Simulation summary

According to HSE06, Gaᵢ in monoclinic InGaZnO₄ (indium gallium zinc oxide) (P2/m, #10) (Ga and Zn ordered in rows, charge +2, spin 1/2, about Cs symmetry, nucleus: Ga with 5 O at 1.86 to 2.03 Å, 4.85 Å from the atom with the most spin) (remark: this charge is never the stable one; the isotropic part lacks core polarization) has a ⁶⁹Ga isotropic hyperfine coupling of 44.6 MHz and a dipolar hyperfine coupling T(⁶⁹Ga) (A∥ = A_iso + 2T) of 1.06 MHz.

According to r2SCAN+rVV10, wurtzite AlN carrying Zn on the cation sublattice at 4.17% site occupancy and O on the anion sublattice at 4.17% site occupancy (zero pressure, one Al₄₆Zn₂N₄₆O₂ SQS) has a mean Z* of Al normal to the c axis of 2.54 e, an average Born effective charge of Al, ∥ c of 2.68 e, a mean Z* of Zn normal to the c axis of 1.75 e, an average Born effective charge of Zn, ∥ c of 1.96 e, a mean Z* of N normal to the c axis of -2.51 e and an average Born effective charge of N, ∥ c of -2.66 e.

According to r²SCAN, an O atom (bonded to 1 In and 2 Zn at 1.97 to 2.11 Å) in amorphous In-Ga-Zn-O (In:Ga:Zn = 1:3:6) (undefected host, quenched structure no. 3) (remark: such values missed their lab check; a learned potential made the glass) has an electric quadrupole coupling constant C_Q of the O-17 nucleus of 4.57 MHz and an EFG asymmetry parameter η of 0.63.

According to ωB97M-V/C-PCM//B3LYP-D4, the breaking of the Si-O bond in a cluster model of SiO₂, SiF₃-OSiH₃, on reaction with NH₂O⁻ in the aqueous phase (extra explicit waters: 3, etchant: 1 M, mechanism: associative) (remark: this method missed its lab check; the change with temperature is unreliable) has a log10 of the per-bond transition state theory rate in s⁻¹ at 80 °C in 1 M etchant of 3.8.

According to r²SCAN, H interstitial in amorphous In-Zn-O (In:Zn = 1:5) (q = +1, hydroxyl site: O coordinated by Zn (2.04 Å), Zn (2.06 Å), In (2.48 Å), next O 1.72 Å away from H) (remark: a learned potential made the glass; this method's wavenumbers just missed their lab check) has a ν_O-H (harmonic) of 3220 cm^-1, an interatomic distance of the O–H bond of 0.989 Å and a QTAIM charge of H of 0.59 e.

According to RPBE//r2SCAN+rVV10, the etch step (*Si)SiF3 + HF(g) + H2O(g) → *SiH + H2O(g) + SiF4(g) (HF breaking the last Si-Si back bond, with H2O as the proton's relay; once the site has reacted with 2 HF) on Si₀.₅Ge₀.₅(100)(2×1) with two H per dimer (one on each atom) (on the Si atom starting with three Si–F bonds (1.58, 1.59, 1.59 Å) and one Si–Si bond (2.33 Å), rupture of the 2.33 Å bond, 1.22 nm² per cell) (remark: not checked against measurements; one random arrangement of the alloy) has a co-adsorption energy of the two reactant molecules (negative if bound) of -0.34 eV.

According to r2SCAN on HSE06 geometries, Feᵢ in GaN (gallium mononitride) (charge +2, spin 2, about Cs symmetry, nucleus: Ga with 4 N at 1.89 to 2.06 Å and 1 Fe at 2.52 Å, 2.52 Å from the atom with the most spin, mean of 2 alike) has a Voronoi atomic spin population ρ of -0.001 electrons.

According to optB88-vdW//r2SCAN+rVV10, the reaction Ru(tmm)(CO)3 → Ru(tmm)(CO)2* + CO (Ru(tmm)(CO)3 = tricarbonyl(trimethylenemethane)ruthenium) at a full inhibitor layer of trimethoxy(propyl)silane (bound by Si(nPr)(OMe)3 + H* → SiC5H13O2* + CH4O; 2.3 per nm²) on hydroxylated monoclinic ZrO2(-111), with 4.5 bridging OH per nm² (1.33 nm² cell) (remark: not checked against measurements; from a constrained structure, not a true saddle) has an ETS relative to the separated reactants of 4.91 eV, an energy barrier with respect to the adsorbed state of 5.49 eV and a ΔETS = ETS(with inhibitor) − ETS(without inhibitor), best site on each surface of 4.28 eV.

At the r2SCAN+rVV10 level, the reaction AlHMe2 → AlHMe* + Me* (AlHMe2 = hydridodimethylaluminium) on bare Cu(111) (0.88 nm² cell) (remark: this method missed its lab check on barriers) shows an energy barrier with respect to the adsorbed state of 0.42 eV and an ETS relative to the separated reactants of -1.32 eV.

At the r²SCAN level, a free-standing (111) slab, 0.66 nm thick, of cubic Rh (metallic rhodium) (Fm3̄m, #225) (3 atomic planes, ordered array of 8 O adatoms per nm² on the upper surface, at 300 K, current flow in the [101̄] direction, resolved by projecting onto atom-centered spheres) (remark: magnetic here, unlike the bulk, perhaps spuriously; functionals differ widely on its moments) shows a fraction of the ballistic conductance carried by the adsorbed O atoms of 2.2 %, a ballistic conductance projected onto layer 1 from the top, normalized to the total of 27.9 %, a ballistic conductance projected onto layer 2 from the top, normalized to the total of 36.5 % and a ballistic conductance projected onto layer 3 from the top, normalized to the total of 33.4 %.

At the HSE06 level, interstitial Ti in beta-Si3N4 (P63/m) (charge +1, spin 3/2, about S6 symmetry) shows a total net spin on nitrogen atoms of 0.38 electrons, a total net spin on silicon atoms of 0.24 electrons and a total net spin on titanium atoms of 2.38 electrons.

At the HSE06 on r2SCAN geometries level, a Ga atom (bonded to 4 O; 2.82 Å from the defect) at interstitial H (charge -1; as H on metal; nearest metals Zn at 1.7 Å, In at 1.8 Å, Ga at 2.8 Å, In at 3.2 Å and Zn at 3.2 Å) in amorphous In-Ga-Zn oxide (In:Ga:Zn = 1:3:2) (remark: such values missed their lab check; a learned potential made the glass; the structure isn't a minimum in HSE06; usually not the lowest form at this charge; the sign means little, as η is near 1) shows a ⁷¹Ga C_Q of -10.6 MHz.

According to HSE06 ΔSCF on r2SCAN geometries, Y on Hf's site next to interstitial H in monoclinic HfO2 (P21/c) (charge 0, atom: Y with 7 O at 2.15 to 2.35 Å and 1 H at 2.71 Å, part of the defect) (remark: such values missed their lab check, which had only other elements) has an Y 3d core-level shift with respect to Y_Hf in the -1 charge state of 0.45 eV.

According to r2SCAN-D4//ωB97X-D3(BJ), the gas-phase dissociation Si(NMe2)2 → Si(NMe2) + NMe2 (remark: not checked against measurements) has a ΔE_diss(0 K) of 3.26 eV.

At the harmonic transition-state theory on rev-vdW-DF2 level, adsorbed AlH(CH₃)₂I + adsorbed Cu → adsorbed Al(CH₃)₂I + adsorbed CuH on Al-terminated θ-CuAl₂(001) (remark: this method missed its lab check on barriers; the surface itself rearranges; only an estimate, as no saddle converged) shows a common logarithm of the rate constant of the forward reaction in s⁻¹ per site, at 200 °C and unit coverages of 3.5, a common logarithm of the rate constant of the forward reaction in s⁻¹ per site, at 300 °C and unit coverages of 4.9 and a common logarithm of the rate constant of the forward reaction in s⁻¹ per site, at 400 °C and unit coverages of 5.8.

According to harmonic transition-state theory on RPBE//rev-vdW-DF2, the reaction CH3NC* + O* → CH2NC* + OH* on Ni(111) has a common logarithm of the rate constant of the forward reaction in s⁻¹ per site, at 200 °C and unit coverages of -1.3, a common logarithm of the rate constant of the forward reaction in s⁻¹ per site, at 300 °C and unit coverages of 0.9, a common logarithm of the rate constant of the forward reaction in s⁻¹ per site, at 400 °C and unit coverages of 2.5 and a log10 of the reverse rate constant in s⁻¹ at 300 °C, per site at unit coverages of 7.3.

According to r²SCAN, monoclinic β-Ga₂O₃ (C2/m) with 1.67% of the Ga atoms replaced by Zr (6.3×10²⁰ cm⁻³) (periodically repeated neutral dopants, site with 6 O neighbors, r2SCAN lattice constants of the pristine host, no SOC) (remark: the same calculation in HSE06 missed its lab check) has a calculated band-gap change ΔEg for jellium electron doping of the pure host to the same carrier concentration of -0.008 eV, an optical band gap widening (undoped host, same electron concentration, jellium background) of 0.840 eV, a conductivity effective mass of the undoped host with an equal electron concentration in jellium of 0.389 m0 and an unscreened plasma energy ħω_p of the undoped host at the same electron density in jellium of 1.50 eV.

According to rev-vdW-DF2//r2SCAN+rVV10, H2O adsorbed on Si(111), with one OH on each top Si atom (coverage 0.87 per nm², intact) (remark: not checked against measurements; an idealized termination) has an adsorption energy, negative when adsorption is favourable of -0.79 eV.

According to rev-vdW-DF2, Mo(NtBu)2(NMe2)2 adsorbed on Ru(0001), with a full layer of H in fcc hollows (non-dissociative adsorption, θ = 0.63 nm⁻²) (remark: not checked against measurements; at best metastable, as a reacted form is lower in r2SCAN+rVV10) has an adsorption energy, negative when adsorption is favourable of -0.88 eV.

According to r2SCAN+rVV10 on rescaled rev-vdW-DF2 geometries, Ga substituting for one Si atom in the top layer of the Co/Si-terminated CoSi(100) surface (remark: the same calculation in rev-vdW-DF2 missed its lab check on pure metals; the slab may have a lower magnetic state; the clean slab may be magnetic) has a ΔE for host + GaH₃(g) → host with Ga in place of one Si + 3/2 H₂(g) + Si(s) of -1.15 eV.

At the DD-PBE0 level, a substitutional nitrogen impurity (N_O) in amorphous In-Ga-Zn-O of composition In:Ga:Zn = 2:1:1 (EF at CBM, vs. ½N₂ and ½O₂, original O-site coordination: 1 Ga (1.87 Å) + 2 In (2.10, 2.25 Å)) (remark: a learned potential made the glass; not checked against measurements, and a related check on crystals missed; one site in one model) shows a formation energy at charge +1 of 5.36 eV and a formation energy at charge -1 of 3.47 eV.

At the rev-vdW-DF2 level, the reaction 3 NiSi(s) + Ni(PF3)4(g) → 2/3 Ni5P4(s) + 2/3 NiP2(s) + 3 SiF4(g) (remark: this method missed its lab check, putting depositions too far uphill) shows a ΔEel for the reaction of -8.94 eV, a Gibbs free energy change at 200 °C for gaseous reactants and products each at 1 bar of -10.18 eV, a Gibbs free energy change at 300 °C for gaseous reactants and products each at 1 bar of -10.41 eV and a Gibbs free energy change at 400 °C for gaseous reactants and products each at 1 bar of -10.64 eV.

According to B2GP-PLYP-D3(BJ)//ωB97X-D3(BJ), electron-attachment-induced H₂O loss from gas-phase GeH₂(OH₂) giving GeH₂⁻ (remark: not checked against measurements) has a 0 K thermochemical limit for the reaction of -0.55 eV.

According to r2SCAN on r2SCAN+rVV10 geometries, a C atom (bonded to 3 H and Si; one of 3 alike) of intact adsorbed SiHMe3 on pristine NiSi(010) in the Pnma setting with b as the smallest lattice parameter (at a coverage of 0.89/nm²) (remark: the thin slab distorts; the surface is metastable, as it has a lower form; the hole is probably overscreened in this small cell) has a Bader charge on core-ionised C, counting the hole's positive charge of -1.40 e and a screening electrons gained by the adsorbate with the core hole (Bader count, which overstates charge transfer) of 0.31.

According to scalar-relativistic LDA, an isolated neutral Kr–Sn atom pair (energy: CM frame, scattering: classical, potential: repulsive part, state: lowest found) (remark: not checked against measurements) has a momentum-transfer cross section at 100 eV of 5.17 Å², a momentum-transfer cross section at 300 eV of 3.19 Å², a momentum-transfer cross section at 1000 eV of 1.78 Å² and a momentum-transfer cross section at 3000 eV of 0.928 Å².

At the r2SCAN with semicore states level, an O atom (bonded to 1 In and 3 Zn at 1.97 to 2.12 Å) in amorphous In-Ga-Zn-O (In:Ga:Zn = 1:1:4) (undefected host, quenched structure no. 3) (remark: such values missed their lab check; a learned potential made the glass) shows an electric quadrupole coupling constant C_Q of the O-17 nucleus of 2.15 MHz.

According to r2SCAN+rVV10, a 3-atom Rh cluster on bare bixbyite In2O3(111) (best structure found, including reacted configurations) (remark: this method missed its lab check; it reacts with the surface, and a lower structure may well be missing) has a −E_form per atom of the adsorbed cluster, relative to isolated adatoms (positive = stable) of 0.84 eV, a ΔE per atom relative to bulk metal of 2.02 eV and an E_bind per atom, free-atom reference (positive = stable) of 3.77 eV.

According to transition-state theory on optB88-vdW//r2SCAN+rVV10, dimethylbis(methylcyclopentadienyl)hafnium adsorbed on amorphous Ta₂O₅ surface with an OH density of 4.7 nm⁻² (cell footprint 1.27 nm²) (remark: not checked against measurements; one patch of a glass that a learned potential made; the slab has a lower form) has an activation energy for molecular desorption from the Arrhenius equation at 250 °C of 1.46 eV, a base-10 logarithm of the rate constant for desorption of the intact molecule in s⁻¹ at 150 °C of 1.0, a base-10 logarithm of the rate constant for desorption of the intact molecule in s⁻¹ at 250 °C of 4.3, a base-10 logarithm of the rate constant for desorption of the intact molecule in s⁻¹ at 350 °C of 6.6 and a base-10 logarithm of the rate constant for desorption of the intact molecule in s⁻¹ at 450 °C of 8.2.

At the harmonic transition-state theory on RPBE//rev-vdW-DF2 level, the reaction Al(CH3)2ClI* + TiI3* → Ti(CH3)I3* + Al(CH3)ClI* on Al-terminated Al3Ti(110) (remark: only an estimate, as no saddle converged) shows a common logarithm of the rate constant of the forward reaction in s⁻¹ per site, at 200 °C and unit coverages of -0.9, a common logarithm of the rate constant of the forward reaction in s⁻¹ per site, at 300 °C and unit coverages of 1.2, a common logarithm of the rate constant of the forward reaction in s⁻¹ per site, at 400 °C and unit coverages of 2.7 and a log10 of the reverse rate constant in s⁻¹ at 300 °C, per site at unit coverages of 1.9.

According to PBEsol on HSE06 geometries, interstitial H next to interstitial N in wurtzite AlN (P63mc) (charge -1, spin 1/2, about Cs symmetry, nucleus: Al with 5 N at 1.92 to 1.99 Å, 1.94 Å from the atom with the most spin, mean of 2 alike) (remark: this charge is never the stable one) has an e²qQ/h of ²⁷Al of 4.04 MHz and a Voronoi atomic spin population ρ of 0.006 electrons.

According to HSE06 on r2SCAN geometries, an O atom (bonded to 1 Ga and 3 Zn; 3.93 Å from the defect) at an O vacancy (charge 0; the missing O was bonded to 2 In and 2 Zn; nearest metals Zn at 1.7 Å, In at 2.2 Å, In at 2.6 Å, Zn at 3.0 Å and Ga at 3.1 Å) in amorphous In-Ga-Zn oxide (In:Ga:Zn = 1:1:2) (remark: such values missed their lab check; a learned potential made the glass) has an electric quadrupole coupling constant C_Q of the O-17 nucleus of -1.98 MHz.

At the r2SCAN+rVV10 level, one CO2 molecule in low-density non-crystalline SiO₂ (saddle point at a single cell's diffusion bottleneck, in an Si9O9 ring, centered 2.34 Å from the closest atom of the guest-free glass, closest contact d(C–O) = 2.56 Å) (remark: the glass is a bond-switching model) shows a highest harmonic frequency of the guest (host atoms fixed) of 2410 cm^-1, an ω_harm of the guest (2nd highest mode, fixed host) of 1350 cm^-1, an ω_harm of the guest (3rd highest mode, fixed host) of 640 cm^-1, a 4th highest harmonic vibrational wavenumber of the guest in the rigid glass of 630 cm^-1, a 5th highest harmonic vibrational wavenumber of the guest in the rigid glass of 270 cm^-1 and a 6th highest harmonic vibrational wavenumber of the guest in the rigid glass of 170 cm^-1.